We ran r²SCAN on Sc3Ni2Zn (P4/mmm) and found that its volume is 16.5 Å³/atom.